Simulation summary

r2SCAN+rVV10 predicts that the reaction AsH2C(CH3)3(g) + Cl* → AsHC(CH3)3* + HCl(g) (exchange with a surface group; the molecule's H atom bonds to the surface group's Cl atom, and the rest of the molecule stays on the surface) at a surface In atom on otherwise bare InP(110) (next to an H-covered P atom, in-plane cell area 1.47 nm²) has a ΔZPE_ads before reaction of 0.01 eV and a ΔZPE of reaction (separated reactants → separated products) of -0.06 eV.
HISS gives an As_Si-v_Si pair in 4H-SiC (space group P6₃mc) (both on k sites of Si, spin moment 2 μB in charge state -1 and 1 μB in charge state -2) (remark: the spin is unsure; such values missed their lab check) a relaxation energy in charge state -1, from the equilibrium geometry of charge state -2 of 0.44 eV, a HR factor, q = -1, starting at the q = -2 geometry of 5.9, an effective harmonic phonon energy of the q = -1 potential energy curve in the -1/-2 configuration coordinate diagram of 68 meV, a relaxation energy in charge state -2, from the equilibrium geometry of charge state -1 of 0.45 eV, a HR factor, q = -2, starting at the q = -1 geometry of 5.8 and an effective harmonic phonon energy of the q = -2 potential energy curve in the -1/-2 configuration coordinate diagram of 71 meV.
HSE06 (partly with r2SCAN force constants) + T-matrix and Boltzmann transport predicts that Rh_Si in zinc blende Ge₀.₅Si₀.₅ (ordered structure, neutral charge state with 1 unpaired electron, defect concentration 1×10²⁰ cm⁻³) (remark: the same calculation in r2SCAN missed its lab check; leaves out scattering by the defect's spin or reorientation; rough, as its electronic state depends on the k-points; the real, disordered material conducts heat much less well) has a lattice thermal conductivity at 300 K with defect scattering from the mass difference only of 69.1 W m⁻¹ K⁻¹ and a κL (300 K, defect IFC perturbation only) of 29.9 W m⁻¹ K⁻¹.
optB88-vdW//rev-vdW-DF2 predicts that the reaction NiCl2* + Al* → AlCl* + NiCl* on Ni(111) (remark: this method puts whole depositions too far uphill) has a reaction energy with each species adsorbed separately of -0.45 eV.
LAK + Landauer transport gives the fcc Ir Σ9 (114)[11̄0] symmetrical tilt grain boundary containing H (at interstitial sites, 0.8 atoms nm⁻² of solute) (remark: the same calculation in r2SCAN missed its lab check on pure metals' clean boundaries; a lower structure may exist; may not be converged) an additional specific resistance due to the solute of -0.019 fΩ m², a specific resistance of 0.551 fΩ m², an average reflection probability R of 52.6 % and an areal Landauer conductance of 0.9544 ×10¹⁵ S/m².
HISS predicts that interstitial H in amorphous In-Zn-O with an In/Zn atomic ratio of 1/5 (EF at the CBM, referenced to ½H₂) (remark: a learned potential made the glass; the activation energy is too high, to judge by measurements) has a sample-to-sample standard deviation of the sum of the lowest formation energy and the long-range migration barrier, charge state +1 of 0.13 eV.
RPBE//r2SCAN+rVV10 gives the reaction TiCl4 → TiCl3* + Cl* (dissociative adsorption) on bare rutile TiO2(110) (1.15 nm² cell) (remark: not checked against measurements; sensitive to the slab's thickness) a ΔE_ads before reaction (negative if bound) of 0.40 eV, an energy of the product relative to the separated reactants of -0.27 eV and a reaction energy ΔE, separated reactants → product, at the most favorable site found of -0.32 eV.
r2SCAN+rVV10 predicts that the reaction O-Zr(NEtMe)3* + H2 → O-ZrH(NEtMe)2* + HNEtMe (co-reactant's ligand exchange; following O-H* + Zr(NEtMe)4 → O-Zr(NEtMe)3* + HNEtMe; the grafted Zr is bonded to one O and one OH of the surface) on α-cristobalite SiO2(101) with 4.9 single silanols per nm² (1.63 nm² cell) (remark: this method missed its lab check on barriers; a barrierless path may exist) has a ΔE‡ relative to the adsorbed reactants of 0.97 eV, a ΔE‡ relative to separated reactants of 0.88 eV, a reverse barrier from the adsorbed products of 0.48 eV and an overall activation energy (maximum energy increase from any state to any later state, including desorption) of 1.46 eV.